DFT results

DFT-HSE06 run on alpha-Al2O3, Al-site Ge next to Al-site Y, charge 0, spin 1/2, about C3 symmetry, nucleus: Al with 6 O at 1.83 to 2.00 Å, 3.6 Å from the atom with the most spin, mean of 3 alike (remark: this charge is never the stable one) finished: e²qQ/h of ²⁷Al = 3.15 MHz, electric field gradient asymmetry parameter = 0.48, spin density integrated over the atom's Voronoi cell = 0.003 electrons, l = 0 projected spin population in the atom's PAW sphere = 0.001 electrons, Np↑ − Np↓ in the atom's PAW sphere = 0.001 electrons, d contribution to the site's PAW-sphere spin magnetisation = 0.001 electrons